First-principles data

- MnRhPdSn (F-43m), at 15 GPa: DFT (PBEsol) lattice parameter along the a axis 6.115 angstrom, ρ<sub>calc</sub> 11.13 g/cm3, average nearest-neighbor distance ⟨d<sub>NN</sub>⟩ 2.648 angstrom, average of the 8 shortest interatomic distances from the Pd site 2.648 angstrom
- TlInAs<sub>2</sub> (P4/mmm): DFT (PBE) mean atomic volume 26.4 Å3/atom
- ordered MnSe<sub>0.5</sub>Te<sub>0.5</sub> (C222): DFT (PBEsol) lattice parameter along the a axis 5.798 angstrom, unit-cell parameter b 5.971 angstrom, c-axis lattice parameter 5.920 angstrom, ρ<sub>calc</sub> 5.128 g/cm3, average nearest-neighbor distance ⟨d<sub>NN</sub>⟩ 2.511 angstrom, minimum distance from Te to its nearest neighbors 2.648 angstrom
- MnB<sub>2</sub> (manganese diboride) (P6/mmm), using the TiB<sub>2</sub> cell parameters: MACE-MPA-0 (machine-learned potential) (remark: without LO-TO splitting) highest optical phonon frequency at Γ 777 cm⁻¹
- Ni<sub>6</sub>AlSn<sub>2</sub> (P-62m): DFT (PBE) density of states at the Fermi energy 0.618 states/eV per atom, Hill-averaged shear modulus G<sub>H</sub> 42.39 GPa, Young's modulus (Voigt–Reuss–Hill average) 115.6 GPa, elastic modulus C<sub>11</sub> 217.6 GPa, elastic modulus C<sub>12</sub> 125.3 GPa, elastic modulus C<sub>13</sub> 115.1 GPa
- Bi<sub>4</sub>NO<sub>4</sub>Cl (C2/m): DFT (PBEsol) directionally averaged hole effective mass (harmonic mean) 0.940 m_0
- ordered ZnSe<sub>0.5</sub>Te<sub>0.5</sub> (P-4m2), -1% [110] uniaxial strain: Stillinger-Weber (force field) (remark: without LO-TO splitting) highest optical phonon frequency at Γ 315 cm⁻¹
- ordered In<sub>0.75</sub>Al<sub>0.25</sub>P (Pmmm): DFT (PBEsol) D(E) averaged from about 0.2 eV below to about 0.2 eV above E<sub>F</sub> 0.319 states/eV per atom
- LaBiAl<sub>2</sub>O<sub>6</sub> (P4<sub>2</sub>/mcm): DFT-LDA directionally averaged hole effective mass (harmonic mean) 1.235 m_0
- Pb<sub>2</sub>SnTiO<sub>6</sub> (P4/mmm): HSE06 hybrid DFT calculated direct band gap 3.393 eV
- Ti<sub>2</sub>MnRh (P4/mmm): RPBE avg. Fermi velocity v<sub>F</sub> 3.057 10⁵ m/s
- PtWSe<sub>4</sub> (P2/m): rev-vdW-DF2 D(E) averaged from about 0.2 eV below to about 0.2 eV above E<sub>F</sub> 0.537 states/eV per atom
- MgScGaO<sub>4</sub> (R3m): DFT (PBEsol) lattice parameter along the a axis 3.299 angstrom, c-axis lattice parameter 25.05 angstrom, ρ<sub>calc</sub> 4.283 g/cm3, average nearest-neighbor distance ⟨d<sub>NN</sub>⟩ 1.971 angstrom, minimum distance from O to its nearest neighbors 1.906 angstrom, longest O bond length in the first coordination shell 2.156 angstrom
- Fe3CoPt3Ni5 (Pmm2), +2% biaxial strain in the (001) plane: EAM (force field) strain energy 2.931 meV atom⁻¹, half-trace of the in-plane stress tensor (compression negative) 1.823 GPa
- PbSi<sub>3</sub>C<sub>2</sub>Ge<sub>2</sub> (P3m1): DFT-LDA mean atomic volume 15.9 Å3/atom
- cubic lanthanum aluminum oxide: DFT (PBE) lattice parameter along the a axis 3.819 angstrom, ρ<sub>calc</sub> 6.374 g/cm3, average nearest-neighbor distance ⟨d<sub>NN</sub>⟩ 2.068 angstrom; vs expt.: a = 3.79 Å (E2_1 (perovskite type), listed as cubic, diffraction); LaAlO3 (pseudocubic perovskite, R-3c): density = 6.51 g/cm³ (single crystal, 298 K)